Computed values

Ca3PtPd8 (space group R-3m)
functional: PET-OMAD-S (machine-learned potential)
heat of formation: -0.6 eV/atom

YbRuIn2 (space group Cmcm)
functional: DFT-LDA
remark: doubtful: it includes the strain energy of another functional's geometry
heat of formation: -0.3 eV/atom